Calculated properties

When chalcopyrite BeSiP2 is calculated with derived from the RPA on formation and cohesion (on PBEsol's orbitals), the ΔEf per P atom (RPA) is -0.96 eV.
When NbP (niobium monophosphide) in I41md is calculated with derived from the RPA on formation and cohesion (on PBEsol's orbitals), the ΔEf per P atom (RPA) is -2.18 eV.
We ran derived from the RPA on formation and cohesion (on PBEsol's orbitals) on NiRhP in P-62m and found that its ΔEf per P atom (RPA) is -1.65 eV.
When transjordanite (dinickel phosphide) is calculated with derived from the RPA on formation and cohesion (on PBEsol's orbitals), the ΔEf per P atom (RPA) is -1.26 eV.